the gas-phase reaction SiI3OC(CH3)(CHC(CH3)(O)) → CH3C(O)CHCCH2 + SiI3OH | r²SCAN-D4//PBE0-D3(BJ) (remark: the same calculation in ωB97M-V missed its lab check on main-group barriers) | activation enthalpy at 298 K (one step): 288.8 kJ/mol
amorphous In-Ga mixed oxide with a molar In-to-Ga ratio of 1:1, mean spectrum of 8 random O atoms, defect-free, quenched sample 4, 1 eV broadening, energy scale calibrated to ZnO's measured peak | r²SCAN with a full core hole (remark: such values missed their lab check; a learned potential made the glass) | O K-edge onset energy (σ = 0.25 Mb): 531.98 eV | center of gravity of the O K-edge absorption from 528 to 548 eV: 538.51 eV | O K-edge XAS peak position (1st of 2 peaks): 533.9 eV | energy of the 2nd of 2 peaks in the O K-edge XANES: 537.7 eV
gaseous RuO3F2⁺, doublet, rearranged, cation of: difluorotrioxoruthenium | ωB97X-D3(BJ) | stockholder (Hirshfeld) charge on Ru: 1.08 e | algebraically smallest Hirshfeld charge of an individual oxygen atom: -0.02 e | highest Hirshfeld charge on any O atom: 0.11 e | Hirshfeld partial charge on each fluorine atom: -0.14 e | Hirshfeld spin population ρ_spin(Ru): -0.10 | lowest Hirshfeld spin population (N_α − N_β) on one O atom: -0.05
Si-I, arsenic at a substitutional site complexed with carbon at a substitutional site, net spin 1 μB at charge 0 and 0 μB at charge -1 | HISS (remark: the pair isn't bound at some charges; such values missed their lab check) | 0 K emission peak width (FWHM) for capture of a VBM hole by the -1 charge state: 0.18 eV